Computed values

Formula	Space group	Case	Functional	Remark	Result	experiment
hexagonal perovskite cesium magnesium chloride (11-20) surface	-	7.4-Å-thick slab	PBE	-	E_vac − E_CBM 2.02 eV	-
ordered Hf0.5Ti0.5O2	Pmn21	neutral Hf vacancy (V_Hf), 24-site supercell	PBE	-	mean radial displacement of the defect's first coordination shell (positive outward) 0.344 Å; maximum change in position of a host atom 0.902 Å	-
ordered Ge0.5Si0.5O2 (110) surface	C2221	5.1-Å-thick slab	PBE	-	E_vac − E_CBM 4.24 eV	-
VTaS4	Cmmm	-	PBEsol	-	lattice parameter along the a axis 8.185 Å; b lattice parameter 8.269 Å; lattice constant c 3.240 Å; mass per unit volume 5.453 g/cc; ⟨dNN⟩ 2.338 Å; mean separation ⟨d⟩ between tantalum and its 6 closest neighbors 2.416 Å	-
FePdB2	Pmn21	-	PBE	-	lattice parameter along the a axis 3.153 Å; b lattice parameter 5.637 Å; lattice constant c 4.102 Å; mass per unit volume 8.377 g/cc; ⟨dNN⟩ 1.995 Å; mean separation ⟨d⟩ between palladium and its 7 closest neighbors 2.381 Å	-
Zr2NiPtGe2	P-4m2	-	r2SCAN	-	electron band mass 0.67 m_0	-
In2CO	P-6m2	(11-20) surface, 5.8 Å film	PBEsol	doubtful	D(E) averaged from about 0.2 eV below to about 0.2 eV above EF 0.101 states/eV per atom	-
ordered Mg0.5Zn0.5Cl2	C2/m	freestanding sheet, 1 ML	PET-OMAD-S+D3(BJ) (machine-learned potential)	-	cleaving energy 0.29 J m-2	-
GeSi5 (010) surface	Imm2	slab thickness 5.8 Å, H-passivated	PBE0@PBE	-	E_vac − E_CBM 2.64 eV	-
fluorite-type ScH2	Fm-3m	(110) surface, 5.0 Å film	PBEsol	-	computed E_gap 0.00 eV	-
ordered CdSe0.5Te0.5	P3m1	-	HSE06	-	computed E_gap 0.99 eV	-
Ga2AlN3	P3m1	neutral Al vacancy (V_Al), 24-site supercell	PBE	-	mean radial displacement of the defect's first coordination shell (positive outward) 0.259 Å; maximum change in position of a host atom 0.301 Å	-
lead(II) bromide	-	freestanding sheet	PBE	-	ionisation energy 7.25 eV	-
Zr2Au (100) surface	I4/mmm	6.6-Å-thick slab	rev-vdW-DF2	-	computed E_gap 0.00 eV	-
Mg4ZrN4	P-43m	substitutional Na impurity at the Mg site (Na_Mg) (site 2 of 2), 1 of 16 replaced	PBE	doubtful: the moment doesn't fit the electron count, so bands are partly filled on this k-mesh	net magnetic moment of the simulation cell (spin only) 0.550 μ_B; maximum site-projected spin moment 0.039 μ_B	-
InGaAl3P2As3	Cm	-	PBE	-	mass per unit volume 3.899 g/cc; ⟨dNN⟩ 2.430 Å; lattice parameter along the a axis 13.42 Å; b lattice parameter 4.055 Å; lattice constant c 9.927 Å; β (conventional cell) 119.4 °	-
TiSiC2 (11-20) surface	R3m	9.5-Å-thick slab	PW91	doubtful: it includes the strain energy of another functional's geometry	specific surface energy 1.88 J m-2	-
Si3Ge	P-4m2	-	LDA	-	volume per atom 20.3 Å^3/atom	-
silicon	R-3m	substitutional P (P_Si), doped with 6.25% phosphorus and biaxially strained by -2% in the (111) plane	PBEsol	-	lattice parameter along the a axis 3.766 Å; lattice constant c 9.483 Å; avg. dopant–NN distance (4 neighbors) 2.341 Å; relative change in mean atomic volume -0.235 %	-
PtCoO2 delafossite	-	-	MACE-MPA-0 (machine-learned potential)	-	volume per atom 10.9 Å^3/atom	-
Zr3C2	R-3c	(0001) surface, 10.7 Å film	r2SCAN	-	electron work function 4.44 eV	-
ordered W0.5Mo0.5N (11-20) surface	P-6m2	4.3-Å-thick slab	r²SCAN+rVV10	-	D(E) averaged from about 0.2 eV below to about 0.2 eV above EF 0.602 states/eV per atom	-
ordered InSe0.75S0.25	Cm	freestanding sheet, 2 layers thick	r²SCAN+D3(BJ)	doubtful	ionisation energy 5.94 eV	-
Ti2NbCN2 (010) surface	Imm2	4.3-Å-thick slab	MACE-MPA-0 (machine-learned potential)	-	specific surface energy 1.76 J m-2	-
STO	P4/mbm	-	WC	doubtful: it includes the strain energy of another functional's geometry	ΔEf -3.27 eV per atom	SrTiO3 (Pm-3m): formation enthalpy -398.9 kcal/mol
TiTa (010) surface	Cmmm	13.9-Å-thick slab	PBE	-	electron work function 4.52 eV	-
antifluorite lithium oxide (111) surface	-	5.3-Å-thick slab	PBE	-	E_vac − E_CBM 1.09 eV	-
hexagonal close-packed nickel (0001) surface	-	8.2-Å-thick slab	PBE	-	specific surface energy 1.85 J m-2	Ni (Fm-3m): mean surface energy 1.81 J/m² (solid-vapor, at the melting point)
monoclinic GeAs	C2/m	-	r²SCAN+D3(BJ)	-	hole effective mass mh* harmonically averaged over directions 0.279 m_0	-
ordered Sn0.5Si0.5O2 (110) surface	C2221	15.3-Å-thick slab	r²SCAN+D3(BJ)	-	E_vac − E_CBM 5.51 eV	-
HfNbS4	P-3m1	neutral Nb vacancy, 24-atom cell	PBE+D3(BJ)	-	D(E) averaged from about 0.4 eV below to about 0.4 eV above EF 0.248 states/eV per atom	-
In2GaP3	I-4m2	Mg substituting for Ga, under -1% of biaxial strain in the (001) plane (on the ordered crystal's own axes), 1 in 5	PBEsol	-	lattice parameter along the a axis 4.005 Å; lattice constant c 17.54 Å; avg. dopant–NN distance (4 neighbors) 2.512 Å; relative change in mean atomic volume 0.530 %	-